First-principles data

r²SCAN predicts that AlCrO3 in R3c has an effective hole mass m_h* along the direction of largest mass of 6.19 m_e, a splitting between the top two valence bands at the VBM of 0.20 eV, a closest approach in energy of the top valence band to the next lower band around the VBM of 0.00 eV and an energy separation between the VBM and the opposite-spin valence band edge of 1.76 eV.
r2SCAN+rVV10 predicts that Pr4PdO7 in C2/m (remark: or more) has an effective hole mass m_h* along the direction of largest mass of 50 m_e.